| crystal | case | theory | remark | result |
|---|---|---|---|---|
| amorphous oxide of Ga and Zn in the atomic ratio 2:1 | Ga atom (neighbours O at 1.89, 1.91, 1.94 and 2.01 Å; H at 1.64 Å; nearest metal Zn at 2.91 Å; 1.64 Å from the defect) at an O vacancy holding one H (charge -1; as H on metal; the missing O was bonded to 3 Ga; nearest metals Ga at 1.5 Å, Ga at 2.0 Å, Zn at 2.7 Å, Ga at 2.8 Å and Zn at 3.4 Å) | r²SCAN ΔSCF | not checked against measurements; a learned potential made the glass; metals trap two of the electrons; without the cell's charged background, about 0.2 eV higher per unit of positive charge | XPS chemical shift ΔEb of the Ga 2p level relative to its mean in the defect-free film -0.31 eV |
| pseudomorphic Al₀.₂₅Ga₀.₇₅N layer on a GaN(0001) substrate | Ga atom (bonded to 3 N at 1.91 to 1.93 Å and 1 O at 2.03 Å; bonded to the added O; 1.0 Å into the GaN from the interface at the Ga face (0001) of GaN) at an N vacancy with added O (charge +1; 1.6 Å into the GaN from the interface at the Ga face (0001) of GaN) in a stack | PBEsol ΔSCF on HSE06 geometries | atoms' shifts narrowly missed their lab check; one small model of the interface; the alloy is an ordered stand-in | Ga 2p CLS vs. the same atom with the defect absent 0.83 eV; initial-state contribution to the Ga 2p core-level shift relative to the same atom without the defect 0.77 eV; Ga 2p chemical shift due to final-state effects, relative to the same atom in the defect-free system 0.06 eV |
| Si₃N₄/Al₀.₂₅Ga₀.₇₅N (polar faces) | Ga atom (bonded to 3 N at 1.95 to 2.02 Å; 1.8 Å from the defect's centre; 4.0 Å into the Al0.25Ga0.75N from the interface at the N face (000-1) of Al0.25Ga0.75N) at an N vacancy (charge -1; 3.3 Å into the Al0.25Ga0.75N from the interface at the N face (000-1) of Al0.25Ga0.75N) in a stack | PBEsol ΔSCF on HSE06 geometries | atoms' shifts narrowly missed their lab check; one small model of the interface | Ga 2p CLS vs. the same atom with the defect absent -0.44 eV; initial-state contribution to the Ga 2p core-level shift relative to the same atom without the defect 0.02 eV; Ga 2p chemical shift due to final-state effects, relative to the same atom in the defect-free system -0.46 eV |
| SiO2 on the polar faces of GaN | Ga atom (bonded to 3 N at 1.87 to 1.89 Å; 2.3 Å from the defect's centre; 1.1 Å into the GaN from the interface at the Ga face (0001) of GaN) at an O vacancy (charge +2; 0.7 Å into the amorphous SiO2 from the interface at the Ga face (0001) of GaN) in a stack | HSE06 ΔSCF | atoms' shifts narrowly missed their lab check; one small model of the interface | Ga 2p CLS vs. the same atom with the defect absent 1.40 eV |
| amorphous oxide of In and Ga in the atomic ratio 1:5 | Ga atom (with a share of the trapped electrons; neighbours O at 1.88, 1.97 and 2.03 Å; nearest metal Ga at 2.52 Å; 1.51 Å from the defect) at an O vacancy with one H 2.2 Å away (charge -1; as H on metal; the missing O was bonded to 3 Ga; the metals nearest to the vacant site are Ga at 1.5 Å, Ga at 1.6 Å, Ga at 2.2 Å, In at 3.2 Å and Ga at 3.4 Å) | LAK ΔSCF on r²SCAN geometries | not checked against measurements; a learned potential made the glass; metals trap two of the electrons, and in HSE06 such forms are almost never as stable as charge +1; without the cell's charged background, about 0.2 eV higher per unit of positive charge | XPS chemical shift ΔEb of the Ga 2p level relative to its mean in the defect-free film -0.37 eV |
| amorphous oxide with a metal composition of In:Ga:Zn = 1:3:6 | Ga atom (neighbours O at 1.87, 1.87, 1.94, 2.01 and 2.01 Å; nearest metal Zn at 2.87 Å), pristine structure from quench run 7 | r²SCAN ΔSCF | not checked against measurements; a learned potential made the glass | XPS chemical shift ΔEb of the Ga 2p level relative to its mean in the defect-free film -0.22 eV |
| amorphous oxide with a metal composition of In:Ga:Zn = 3:2:1 | Ga atom (neighbours O at 1.79, 1.83 and 1.90 Å; H at 1.68 Å; nearest metal Ga at 2.89 Å; 1.68 Å from the defect) at an O vacancy holding one H (charge +1; as H on metal; the missing O was bonded to 2 In and 2 Ga; nearest metals Ga at 1.8 Å, Ga at 2.1 Å, In at 2.5 Å, In at 2.6 Å and In at 3.6 Å) | LAK ΔSCF on r²SCAN geometries | not checked against measurements; a learned potential made the glass; without the cell's charged background, about 0.2 eV higher per unit of positive charge | XPS chemical shift ΔEb of the Ga 2p level relative to its mean in the defect-free film 0.44 eV |
| amorphous In-Ga-Zn oxide (In:Ga:Zn = 2:3:1) | Ga atom (neighbours O at 1.89, 1.91, 1.94, 2.00 and 2.01 Å; nearest metal In at 3.11 Å), defect-free, quenched sample 6 | LAK ΔSCF on r²SCAN geometries | not checked against measurements; a learned potential made the glass | XPS chemical shift ΔEb of the Ga 2p level relative to its mean in the defect-free film -0.10 eV |
| amorphous oxide of Ga and Zn in the atomic ratio 5:1 | Ga atom (with a share of the trapped electrons; neighbours O at 1.87, 1.99 and 2.01 Å; nearest metal Ga at 2.53 Å; 1.18 Å from the defect) at an O vacancy with one H 2.0 Å away (charge -1; as H on metal; the missing O was bonded to 3 Ga; the metals nearest to the vacant site are Ga at 1.2 Å, Ga at 1.5 Å, Ga at 2.9 Å, Ga at 3.3 Å and Ga at 3.5 Å) | r²SCAN ΔSCF | not checked against measurements; a learned potential made the glass; metals trap two of the electrons; includes a lasting rearrangement of the glass; without the cell's charged background, about 0.2 eV higher per unit of positive charge | XPS chemical shift ΔEb of the Ga 2p level relative to its mean in the defect-free film -0.30 eV |
| glassy InGaZnO₄ | Ga atom (neighbours O at 1.91, 1.93, 2.05, 2.07 and 2.13 Å; H at 1.62 Å; nearest metal In at 2.97 Å; 1.62 Å from the defect) at an O vacancy with one H 3.5 Å away (charge -1; as H on metal; the missing O was bonded to 3 In and 1 Ga; the metals nearest to the vacant site are In at 1.6 Å, In at 1.8 Å, In at 2.2 Å, Zn at 3.5 Å and Ga at 3.6 Å) | LAK ΔSCF on r²SCAN geometries | not checked against measurements; a learned potential made the glass; metals trap two of the electrons, and in HSE06 such forms are almost never as stable as charge +1; without the cell's charged background, about 0.2 eV higher per unit of positive charge | XPS chemical shift ΔEb of the Ga 2p level relative to its mean in the defect-free film -0.40 eV |
| amorphous oxide with a metal composition of In:Ga:Zn = 3:1:1 | Ga atom (with a share of the trapped electrons; neighbours O at 1.90, 1.91, 2.09 and 2.21 Å; nearest metal In at 2.65 Å; 1.59 Å from the defect) at an O vacancy (charge 0; the missing O was bonded to 1 In and 2 Ga; nearest metals In at 1.5 Å, Ga at 1.6 Å, Ga at 2.4 Å, Zn at 2.7 Å and In at 3.4 Å) | HSE06 ΔSCF on r²SCAN geometries | not checked against measurements; a learned potential made the glass | XPS chemical shift ΔEb of the Ga 2p level relative to its mean in the defect-free film 0.15 eV |
| amorphous oxide with a metal composition of In:Ga:Zn = 4:1:1 | Ga atom (neighbours O at 1.87, 1.90, 1.92 and 2.01 Å; H at 1.78 Å; nearest metal Ga at 3.13 Å; 1.78 Å from the defect) at an O vacancy with one H 4.2 Å away (charge -1; as H on metal; the missing O was bonded to 1 In and 2 Ga; the metals nearest to the vacant site are Zn at 1.7 Å, In at 1.8 Å, In at 2.3 Å, In at 2.4 Å and Ga at 3.5 Å) | r²SCAN ΔSCF | not checked against measurements; a learned potential made the glass; metals trap two of the electrons, and in HSE06 such forms are almost never as stable as charge +1; without the cell's charged background, about 0.2 eV higher per unit of positive charge | XPS chemical shift ΔEb of the Ga 2p level relative to its mean in the defect-free film -0.09 eV |